{"formula": "Sb-doped a-Ti0.50Si0.50/Si contact sample 15 (dopant on Si site 1, layer 1, coordination: 2 Ti + 3 Si)", "xc": "PET-MAD (a learned potential, unrelaxed)", "segregation energy with respect to a bulk site [eV]": -0.186}
{"formula": "C-doped a-Ti0.50Si0.50/Si contact sample 7 (dopant on Si site 3, layer 1, coordination: 4 Ti + 2 Si)", "xc": "r2SCAN (VASP, relaxed)", "segregation energy with respect to a bulk site [eV]": -0.604, "ΔΦBn [eV]": -0.0138, "V_doped − V_undoped [Å^3]": -18.7}
{"formula": "Ge-site B impurity in the amorphous overlayer of Ti0.33(Si,Ge)0.67/Si0.5Ge0.5 contact sample #3 (site #6, neighbors Ti ×3, Ge ×1, Si ×2)", "xc": "PET-MAD (a learned potential, unrelaxed)", "segregation energy with respect to a bulk site [eV]": -0.187}
{"formula": "amorphous Ti0.50Si0.50 contact on Si (sample 6) with As in place of the Si atom at site 13 in the film (adjacent to 6 Ti and 2 Si)", "xc": "HSE06+SOC", "segregation energy with respect to a bulk site [eV]": -0.783, "ΔΦBn [eV]": -0.00137}
{"formula": "substitutional Ga at Ge site 17, coordinated by 5 Ti, 1 Ge and 3 Si, on the film side of the a-Ti0.50(Si,Ge)0.50/Si0.5Ge0.5 interface (wide sample 3)", "xc": "PET-MAD (a learned potential, unrelaxed)", "segregation energy with respect to a bulk site [eV]": 0.141}
{"formula": "substitutional Al on Si site 1 of plane 2, with 4 Si nearest neighbors, in sample 3 of an amorphous Ti0.33Si0.67 contact to Si", "xc": "r2SCAN (VASP, relaxed)", "segregation energy with respect to a bulk site [eV]": -0.521, "ΔΦBn [eV]": 0.199, "V_doped − V_undoped [Å^3]": -4.13}
{"formula": "amorphous Ti0.50Si0.50 contact on Si (sample 14) with B in place of the Si atom at site 2 in the film (adjacent to 4 Ti and 2 Si)", "xc": "r2SCAN (VASP, relaxed)", "segregation energy with respect to a bulk site [eV]": -0.969, "ΔΦBn [eV]": 0.0192, "V_doped − V_undoped [Å^3]": -5.29}
{"formula": "S for Si in the film (site 1, with 2 Ti and 2 Si as neighbours) at a contact of amorphous Ti0.50Si0.50 on Si, wide sample 9", "xc": "HSE06+SOC", "segregation energy with respect to a bulk site [eV]": -2.34, "ΔΦBn [eV]": -0.127}
{"formula": "C in a void of the film (site 1, with no as neighbours) at a contact of amorphous Ti0.50(Si,Ge)0.50 on Si0.5Ge0.5, sample 17", "xc": "PET-MAD (a learned potential, unrelaxed)", "segregation energy with respect to a bulk site [eV]": 2.56}
{"formula": "substitutional Se on Si site 1 of plane 1, with 4 Si nearest neighbors, in sample 3 of an amorphous Ni0.50Si0.50 contact to Si", "xc": "HSE06+SOC", "segregation energy with respect to a bulk site [eV]": -1.75, "ΔΦBn [eV]": -0.748}
{"formula": "atom of sulfur inserted among 3 Ti and 5 Ge neighbours in a void of the amorphous Ti0.50Ge0.50 contact film on Ge (sample no. 2, site no. 1)", "xc": "PET-MAD (a learned potential, unrelaxed)", "segregation energy with respect to a bulk site [eV]": 0.0243}
{"formula": "substitutional In on Si site 1 of plane 4, with 4 Si nearest neighbors, in sample 1 of an amorphous Pt0.50Si0.50 contact to Si", "xc": "r2SCAN (VASP, relaxed, k points: 6, spin orbit: False)", "segregation energy with respect to a bulk site [eV]": -0.289, "ΔΦBn [eV]": -0.151, "V_doped − V_undoped [Å^3]": 10.6}